{"formula": "C₂Mo₃N₂Ta", "sg": "P-6m2", "case": "substitutional Cl impurity at the C site, 1/8 substitution", "xc": "HSE06", "DOS within ~0.4 eV of EF [states/eV per atom]": 0.211}
{"formula": "paramontroseite vanadium dioxide (100)", "case": "thickness t = 9.3 Å", "xc": "HSE06", "total magnetic moment per atom [μB/atom]": 0.33}
{"formula": "Al₄BaS₈Sr", "sg": "C222", "xc": "DD-r2SCANH", "calculated energy band gap [eV]": 5.57}
{"formula": "Hf₂Se₁₀VZr₂", "sg": "C2/m", "xc": "r2SCAN+D3(BJ)", "formation energy [eV/atom]": -1.39}
{"formula": "Ag₃As₂Ca₃Sb", "sg": "P31m", "case": "substitutional Zn impurity at the Ag site, 1/18 substitution", "xc": "MACE-MPA-0 (machine-learned potential)", "ΔE_sub [eV]": 0.15}
{"formula": "As₂Hf₆V", "sg": "P31m", "case": "substitutional Zr impurity at the Hf site (12-fold site), 1/18 substitution", "xc": "LDA", "remark": "doubtful: it includes the strain energy of another functional's geometry", "ΔE_sub [eV]": -0.01}
{"formula": "Ti2AlN", "sg": "P63/mmc", "case": "Pt substituting for Al, 12.5% Pt", "xc": "r²SCAN", "unit-cell parameter a [angstrom]": 2.975, "c-axis lattice parameter [angstrom]": 13.61, "average bond length at the dopant site (12 nearest neighbors) [angstrom]": 2.899, "relative change in volume per atom [%]": -0.212}
{"formula": "Mo₇Pt₃W₂", "sg": "Pm", "case": "neutral Mo vacancy (site 3 of 4), calculated in a cell of 24 atoms", "xc": "HSE03", "DOS within ~0.4 eV of EF [states/eV per atom]": 0.722}
{"formula": "magnesium acetylide (MgC₂)", "sg": "P4₂/mnm", "case": "substitutional Ti impurity at the Mg site, 1/16 substitution", "xc": "PBEsol+DMFT", "largest paramagnetic-state d-shell local moment at long times [Bohr magnetons]": 1.599, "highest instantaneous on-site magnetic moment of the d electrons [Bohr magnetons]": 1.943}
{"formula": "AgZn2AlO4", "sg": "I-42m", "case": "N substituting for O, 1 in 20", "xc": "r2SCAN+D3(BJ)-ATM", "ΔE_sub [eV]": 4.29}
{"formula": "BaMg₂Sb₂", "sg": "C2/c", "case": "substitutional Te impurity at the Sb site, 1/16 substitution", "xc": "PBEsol", "ΔE_sub [eV]": 0.01}
{"formula": "CuIn2AsTe2", "sg": "I-4m2", "xc": "PBEsol", "remark": "without LO-TO splitting", "highest-frequency Γ mode without LO–TO splitting [1/cm]": 207}